Calculations on the Hf_Zr defect (14-fold site) in Ga₄Zr₅ (space group P6₃/mcm) (1 in 20) with HSEsol yield a density of states within about 0.4 eV of the Fermi level of 0.674 states/eV per atom. Calculations on Pt₂SnHfSe₈ (space group P1̄) with rVV10 yield a density of states within about 0.4 eV of the Fermi level of 0.260 states/eV per atom. With LDA, we obtain for In₂NiY (space group Cmcm) a density of states within about 0.4 eV of the Fermi level of 0.496 states/eV per atom. Calculations on the Sb_In⁰ defect (site 1 of 2) in In₃Pd₁₂Sb (space group P4/mmm) (32-atom cell) with optPBE-vdW yield a density of states within about 0.4 eV of the Fermi level of 0.558 states/eV per atom. With r²SCAN, we obtain for BaIrO3 (space group C2/c) a density of states within about 0.4 eV of the Fermi level of 0.587 states/eV per atom. Calculations on GaPtSi (space group F4̄3m) with N12 yield a density of states within about 0.4 eV of the Fermi level of 0.321 states/eV per atom. With HSE06, we obtain for V3Te (space group Pm-3n) a density of states within about 0.4 eV of the Fermi level of 0.465 states/eV per atom. Calculations on a neutral Ba-on-Mg antisite in Ba2Mg3Al (space group R-3m) (24-atom cell) with PBEsol yield a density of states within about 0.4 eV of the Fermi level of 0.810 states/eV per atom. With PBEsol, we obtain for the Al_Co defect in PtCoIr₂ (space group P4mm) (1 in 8) a density of states within about 0.4 eV of the Fermi level of 1.145 states/eV per atom, a spin polarisation near the Fermi level of -12.68 %, a net spin moment of the cell of 9.688 μB and a largest spin moment on one atom of 1.511 μB. With HSE06, we obtain for Ir₃ZrY₂ (space group P6₃/mmc) a density of states within about 0.4 eV of the Fermi level of 0.459 states/eV per atom. Calculations on the Al_Ga defect in GaCa₄P (space group P4/mmm) (25% Al) with PBEsol yield a density of states within about 0.4 eV of the Fermi level of 0.515 states/eV per atom. Calculations on the Va_Ca⁰ defect in Zn₃AuCa (space group C2/c) (30-atom cell) with optB88-vdW yield a density of states within about 0.4 eV of the Fermi level of 0.415 states/eV per atom. Calculations on the Rh_Co defect in CoMnGe (space group P6₃/mmc) (1 in 12) with optPBE-vdW yield a density of states within about 0.4 eV of the Fermi level of 0.779 states/eV per atom, a spin polarisation near the Fermi level of -12.04 %, a net spin moment of the cell of 34.97 μB and a largest spin moment on one atom of 2.599 μB. With r²SCAN, we obtain for Bi₂SnGa₂ (space group I4/mmm) a density of states within about 0.4 eV of the Fermi level of 0.518 states/eV per atom. With r2SCAN+rVV10, we obtain for the Pb_In defect in InTi₂Hf (space group P4/mmm) (1 in 8) a density of states within about 0.4 eV of the Fermi level of 1.115 states/eV per atom. With GAM, we obtain for VMoSe₄ (space group Pmma) a density of states within about 0.4 eV of the Fermi level of 0.509 states/eV per atom, a spin polarisation near the Fermi level of -20.68 % and a largest spin moment on one atom of 0.797 μB. With rev-vdW-DF2, we obtain for a neutral Si interstitial in Sr2Rh2GeSi (space group P4mm) (24-atom cell) a density of states within about 0.4 eV of the Fermi level of 0.447 states/eV per atom. With N12, we obtain for Ga₃Au₄Ba₂Sb (space group P4̄m2) a density of states within about 0.4 eV of the Fermi level of 0.509 states/eV per atom. Calculations on the Y_Pd defect in L12 Pd₃Fe (1 in 24) with AM05 yield a density of states within about 0.4 eV of the Fermi level of 1.056 states/eV per atom, a spin polarisation near the Fermi level of -57.59 % and a largest spin moment on one atom of 3.253 μB. Calculations on the P_C defect (next to 6 Zr) in Zr₃YC₂S₂ (space group P3m1) (1 in 8) with PBEsol yield a density of states within about 0.4 eV of the Fermi level of 0.296 states/eV per atom. With optB86b-vdW, we obtain for the Au_Ir defect in Cu3Au-type Ir₃Ti (1 in 24) a density of states within about 0.4 eV of the Fermi level of 0.700 states/eV per atom. With PBEsol, we obtain for AuPtTi₆ (space group Pm3̄) a density of states within about 0.4 eV of the Fermi level of 1.141 states/eV per atom. With PBEsol, we obtain for Cr3Ge (space group Pm-3n) a density of states within about 0.4 eV of the Fermi level of 0.747 states/eV per atom. With HSE06, we obtain for the Hg_In defect in ReInBa₂O₆ (space group Fm3̄m) (1 in 4) (remark: doubtful) a density of states within about 0.4 eV of the Fermi level of 0.005 states/eV per atom, a net spin moment of the cell of 7 μB and a largest spin moment on one atom of 1.103 μB. With PBEsol, we obtain for ZnPtRu₂Cu (space group C2/c) a density of states within about 0.4 eV of the Fermi level of 1.062 states/eV per atom, a shear modulus (Hill average) of 80.73 GPa, a Young's modulus (Hill average) of 217.3 GPa, a highest zone-centre vibration of the computed cell of 256.1 cm⁻¹, an energy of mixing from Cu3PtZn and Ru3PtZn in the C2/c structure of 115.9 meV/atom and a Poisson's ratio (Hill average) of 0.346. Calculations on the Ru_Nb defect (next to 2 Au and 12 Nb) in Au₂Nb₃ (space group I4/mmm) (1 in 15) with TASK yield a density of states within about 0.4 eV of the Fermi level of 0.576 states/eV per atom. With HSE06, we obtain for the Ag_Zn defect (next to 2 Cu, 4 Ir and 6 Zn) in Zn₅CuIr₂ (space group I4/mmm) (1 in 20) a density of states within about 0.4 eV of the Fermi level of 0.262 states/eV per atom. With r2SCAN+SOC, we obtain for the Zn_Bi⁰ defect in BiZnTi₆ (space group Pm3̄) (32-atom cell) a density of states within about 0.4 eV of the Fermi level of 1.295 states/eV per atom. Calculations on the Sn_Al defect in AlTi₂C MAX phase (25% Sn) with HSE06 yield a density of states within about 0.4 eV of the Fermi level of 0.272 states/eV per atom. With HSE06, we obtain for Sn₃Cu₂Ag₂Pd₅ (space group Imm2) a density of states within about 0.4 eV of the Fermi level of 0.296 states/eV per atom. Calculations on the Lu_La defect in Pt₄La₃ (space group R3̄) (1 in 12) with r2SCAN+SOC yield a density of states within about 0.4 eV of the Fermi level of 0.458 states/eV per atom. Calculations on the Va_Ni⁰ defect (4-fold site) in Ni₃PdSr₂As₄ (space group P4̄m2) (30-atom cell) with HSE06 yield a density of states within about 0.4 eV of the Fermi level of 0.418 states/eV per atom.